Sr₂RuO₂S₂ (space group #44), under biaxial strain of +2% in the (001) plane, other dimensions fixed / r²SCAN (remark: doubtful: the average over energy may be far from the value at the Fermi level itself, and can even change the other way) / density of states within about 0.2 eV of the Fermi energy: 0.511 states/eV per atom
Y₄Mn₃ZnO₁₂ (space group #2) / r²SCAN / highest spin magnetic moment among all atomic sites: 3.750 μB
Au (space group C2/m) / GGA-PBE / lattice parameter a: 4.585 Å / cell length b: 3.409 Å / unit-cell edge length c: 2.919 Å / volumetric mass density: 18.05 g/cm^3 / average distance from each atom to its closest neighbor: 2.857 Å / β angle of the conventional unit cell: 127.4 ° [observed: Au (Fm-3m): density = 19.32 g/cm³ (cast)]
LiCuZr4Sb6 (space group I-42m), -3% uniaxial strain along [110] / r²SCAN / density of states within about 0.4 eV of the Fermi energy: 0.496 states/eV per atom
HfTiO4 (space group I-4m2) / HSE / calculated minimum direct energy gap: 4.074 eV
NbAs (space group #109) / r²SCAN / isotropic shear modulus μ (Hill approximation): 94.76 GPa / Hill-averaged Young's modulus: 240.0 GPa / elastic stiffness coefficient c11: 289.2 GPa / elastic stiffness coefficient c12: 143.1 GPa / elastic stiffness coefficient c13: 114.7 GPa / elastic stiffness coefficient c33: 234.6 GPa
Ba₂FeNbO₆ (space group #123) / MACE-MPA-0 (machine-learned potential) / bulk modulus B: 138 GPa
Ga₂SeTe₂, sheet / GGA-PBE / density of states within about 0.2 eV of the Fermi energy: 0.381 states/eV per atom
P₃Se₂S (space group #164) / PET-MAD-S 1.6 (machine-learned potential) / elastic stiffness coefficient c44: 28.38 GPa / Hill-averaged Poisson ratio: 0.379 / longitudinal sound velocity vl (polycrystalline): 5.142 km/s / polycrystalline transverse sound velocity: 2.273 km/s / Debye temperature from elastic constants: 291.4 K
rock-salt NaF (space group Fm-3m), -0.75% biaxial strain in the (111) plane / PET-OMat-S (machine-learned potential) / E_strained − E_unstrained: 0.429 meV atom⁻¹ / mean in-plane stress σ∥ (positive = tensile): -0.700 GPa
TiO₂-B, (001)-plane biaxial strain: -3% / GFN1-xTB (tight binding) (remark: doubtful) / electron effective mass: 2.11 mₑ [observed: unstrained TiO2 (anatase, I41/amd): electron mass = 1 m_e (smallest effective mass, slightly oxygen-deficient)]
LaAsTe (space group #62), (001)-plane biaxial strain: +2.4% / r²SCAN / maximum first-shell La–neighbour separation r_max: 3.349 Å / out-of-plane strain normal to (001): -1.653 %
SnSi11 (space group Cm), -1.5% uniaxial strain along [001] / GFN1-xTB (tight binding) / direction-averaged hole mass mh (harmonic mean): 0.257 mₑ / E_strained − E_unstrained: 1.913 meV atom⁻¹ / uniaxial stress σ (positive in tension): -1.808 GPa
YGaAl₂O₆ (space group #155) / GGA-PBE / calculated minimum direct energy gap: 2.522 eV
Al2TaNbO8 (space group Pnc2) / r²SCAN (remark: doubtful) / electron effective mass: 1.09 mₑ
Ni2MgGe (space group Fm-3m), on the lattice of Ni2MgSn / r²SCAN / density of states within about 0.2 eV of the Fermi energy: 0.605 states/eV per atom / average Fermi velocity: 5.290 10⁵ m/s / highest spin magnetic moment among all atomic sites: 0.000 μB
VNF (space group #65), constrained to the NbNF lattice / GGA-PBEsol (remark: doubtful) / highest spin magnetic moment among all atomic sites: 1.289 μB
WP (space group #187) / GGA-PBE / density of states within about 0.2 eV of the Fermi energy: 0.378 states/eV per atom / average Fermi velocity: 6.862 10⁵ m/s
MgGa₂SiO₆ (space group #187) / PBE+D2 (remark: doubtful: it includes the strain energy of another functional's geometry) / formation energy: -2.04 eV atom⁻¹
Cs₂Cu₂Cl₃Br₃ (space group #8) / GGA-PBEsol / average volume per atom: 27.9 Å3/atom
MgZn₂PSb (space group #99) / PET-OMat-S (machine-learned potential) / wavenumber of the lowest-lying optical phonon at the Brillouin zone centre (negative if imaginary): 15.66 cm^-1
CrBiMoSb₃ (space group #6), ε = +2.4% along [100], all other strain components zero / GGA-PBEsol / density of states within about 0.2 eV of the Fermi energy: 0.804 states/eV per atom / electron spin polarization in an energy window around EF: -16.03 % / highest spin magnetic moment among all atomic sites: 3.044 μB / E_strained − E_unstrained: 4.164 meV atom⁻¹ / uniaxial stress σ (positive in tension): 2.641 GPa
HfZrSe4 (space group P-3m1), +2% biaxial strain in the (0001) plane / PBE+D3(BJ) / average volume per atom: 25.0 Å3/atom
SnO, sheet, +0.8% in-plane uniaxial strain perpendicular to the shortest lattice vector / RPBE / E_vac − E_VBM: 5.17 eV
MgAgZnSi (space group #216) / SevenNet-l3i5 (machine-learned potential) / elastic stiffness coefficient c11: 53.82 GPa / elastic stiffness coefficient c12: 76.89 GPa / elastic stiffness coefficient c44: 1.80 GPa
Y₂Sc₃Al₂N₇ (space group #160) / PET-MAD-S 1.6+D3(BJ) (machine-learned potential) (remark: without LO-TO splitting) / top zone-centre optical mode: 713 cm^-1
Pb₂HgZnS₄ (space group #8) / r2SCAN+rVV10 / electron effective mass: 0.27 mₑ
ordered GeS₀.₂₅Se₀.₇₅ (space group #6), (001)-plane biaxial strain: -2.4% / HSE06@PBE / calculated minimum direct energy gap: 1.163 eV
GdFe₄Al₈ (space group #139), (001)-plane biaxial strain: -2.4% / GGA-PBEsol / density of states within about 0.4 eV of the Fermi energy: 0.596 states/eV per atom / electron spin polarization in an energy window around EF: -24.17 % / highest spin magnetic moment among all atomic sites: 6.898 μB / E_strained − E_unstrained: 16.73 meV atom⁻¹ / mean in-plane stress σ∥ (positive = tensile): -8.095 GPa
WSnS₄ (space group #74), (001)-plane biaxial strain: -1% / GGA-PBEsol / lattice parameter a: 6.584 Å / cell length b: 7.482 Å / unit-cell edge length c: 10.73 Å / volumetric mass density: 5.416 g/cm^3 / average distance from each atom to its closest neighbor: 2.425 Å / minimum first-shell distance around S: 2.366 Å
ZnP₄ (space group #14) / LDA (remark: without LO-TO splitting) / top zone-centre optical mode: 478 cm^-1
InAlN2 (space group P-4m2) / GGA-PBEsol / volumetric mass density: 5.520 g/cm^3 / average distance from each atom to its closest neighbor: 1.975 Å / lattice parameter a: 3.296 Å / unit-cell edge length c: 4.703 Å / minimum distance from In to any other atom: 2.140 Å